Computed values

In7Te in Fm-3m; MACE-MPA-0 (machine-learned potential); V/N 28 Å3/atom
tetragonal NiPt₂Nb in I4/mmm; HSE06; V/N 14 Å3/atom
tetragonal CdSrK₂Sb₂ in P-4m2; HSE06; conduction-band effective mass 0.13 m0
tetragonal Cr₈Nb in I4/mmm; TM; calculated bandgap energy 0.0 eV
orthorhombic CuPt₅ in Amm2; PBEsol; density of states N(E) averaged over approximately EF ± 0.2 eV 1.561 states/eV per atom; ΔE (vs. Cmmm phase) 81.16 meV per atom
NaTbO2 in R-3m; HSE06; calculated bandgap energy 4.5 eV
hexagonal Al₃ReZr₃Si₂ in P-62m, uniaxially strained by +1% along [0001]; PBEsol; density of states N(E) averaged over approximately EF ± 0.2 eV 0.553 states/eV per atom; elastic strain energy 0.901 meV per atom; stress along the uniaxial loading direction (positive for tension) 1.796 GPa
rammelsbergite (NiAs2) in Pnnm, +0.75% biaxial strain in the (001) plane; PET-OMat-S (machine-learned potential); elastic strain energy 0.906 meV per atom; mean biaxial stress (tension positive) 1.139 GPa
monoclinic ordered Ba₀.₅Sr₀.₅ZrAs₂O₈ in C2/m; HSE06; calculated minimum direct energy gap 5.520 eV
hexagonal VMoCr₂N₄ in P-6m2; PBEsol; density of states N(E) averaged over approximately EF ± 0.2 eV 0.498 states/eV per atom
triclinic C₁₀H₂₂MnN₄O₁₆P₄ in P-1, at p = 5 GPa; HSE06 (remark: doubtful); conduction-band effective mass 6.82 m0
ZrTaCrC in P-6m2; TPSS (remark: doubtful: it includes the strain energy of another functional's geometry); enthalpy of formation 0.0 eV/atom
rhombohedral Au₃Rb₂CsSb₂ in R-3m; WC; compression modulus 20 GPa
tetragonal AlFe₂Ti in P4/mmm; HSE06; calculated bandgap energy 0.0 eV
monoclinic AlHfZr₄N₆ in C2/m; PET-OMat-S (machine-learned potential); enthalpy of formation -1.4 eV/atom
tetragonal AuNi₂CrN in P4/mmm; PBEsol (remark: not the ground state); D_calc 11.25 g/cc; ⟨dNN⟩ 2.066 angstrom; length of lattice vector a 3.857 angstrom; c-axis length 3.773 angstrom; average nearest-neighbor distance at the 2-coordinate Ni site 1.928 angstrom
orthorhombic Ni₃Cr in Pmmm; MACE-MPA-0 (machine-learned potential); modulus of rigidity (Hill average) 104.4 GPa; Hill-averaged Young's modulus 267.6 GPa; Voigt-Reuss-Hill Poisson ratio ν_VRH 0.282; vL (polycrystal) 6.354 km s⁻¹; polycrystalline shear wave velocity 3.500 km s⁻¹; elastic-constant Debye temperature TD 520.4 K
triclinic C₁₀H₈Cl₂CuI₂N₂ in P-1, uniaxially strained by +1% along [100]; PBEsol+SOC; largest atomic spin magnetic moment 0.499 Bohr magnetons; magnitude of the largest atomic orbital magnetic moment 0.030 Bohr magnetons
tetragonal SnCe₂LaO in P4/mmm; PBEsol+U; V/N 23 Å3/atom
trigonal Co₂Au₂In₃Sb₃ in P3m1; PET-OMat-S (machine-learned potential); elastic constant C44 27.28 GPa; Voigt-Reuss-Hill Poisson ratio ν_VRH 0.353; vL (polycrystal) 3.362 km s⁻¹; polycrystalline shear wave velocity 1.603 km s⁻¹; elastic-constant Debye temperature TD 192.6 K
monoclinic ordered Ge₀.₇₅Si₀.₂₅ in C2/m, uniaxially strained by +1.5% along [100]; r2SCAN (remark: doubtful); conduction-band effective mass 0.13 m0
Mn2Ru5Co in P3m1; r2SCAN; D_calc 10.39 g/cc; ⟨dNN⟩ 2.591 angstrom; length of lattice vector a 2.716 angstrom; c-axis length 16.87 angstrom; average nearest-neighbor distance at the 12-coordinate Ru site 2.674 angstrom
tetragonal HfV₃CN₃ in P4/mmm; rVV10 (remark: doubtful); calculated bandgap energy 0.0 eV
rhombohedral In₂NSb in R3m; r2SCAN; length of lattice vector a 3.961 angstrom; c-axis length 21.33 angstrom; D_calc 6.282 g/cc; ⟨dNN⟩ 2.351 angstrom; minimum first-shell coordination distance d_min of Sb 2.755 angstrom; distance from Sb to its farthest first-shell neighbor 2.918 angstrom
C26H10N4 in P-1, at 6 GPa; HSE06+D3(BJ); calculated minimum direct energy gap 0.821 eV
trigonal ordered Cd₀.₅Zn₀.₅BeS₂ in P3m1; SevenNet-l3i5 (machine-learned potential); modulus of rigidity (Hill average) 29.99 GPa; Hill-averaged Young's modulus 79.39 GPa; elastic constant C11 106.7 GPa; elastic constant C12 50.44 GPa; elastic constant C13 50.53 GPa; elastic constant C33 171.9 GPa
Ni3In2Bi in P6/mmm, +2.25% biaxial strain in the (0001) plane, other dimensions held; LDA (VWN); density of states N(E) averaged over approximately EF ± 0.2 eV 0.774 states/eV per atom
trigonal TiNi in P31m; TASK (remark: doubtful: the average over energy may be far from the value at the Fermi level itself, and can even change the other way); density of states N(E) averaged over approximately EF ± 0.4 eV 0.842 states/eV per atom
monoclinic ordered Sc₂S₀.₅Se₀.₅Te₂ in Cm; r2SCAN+rVV10 (remark: doubtful); conduction-band effective mass 0.59 m0
rhombohedral Al₂Sc₃Y₃N₈ in R3m, +1.5% [1-100] uniaxial strain, lateral dimensions fixed; HSE06; calculated bandgap energy 1.1 eV
MgSn3C in Pm-3m; MS-PBEl; reflectance (589 nm) 91.04 %; refractive index at a wavelength of 589 nm 0.745; extinction coefficient k at 589 nm 5.498; refractive index at a wavelength of 193 nm 0.358; extinction coefficient k at 193 nm 1.921
wurtzite-derived beta-GaCuO₂, -2.4% biaxial (010) strain at constant perpendicular cell length; r2SCAN; elastic strain energy 11.54 meV per atom; mean biaxial stress (tension positive) -6.550 GPa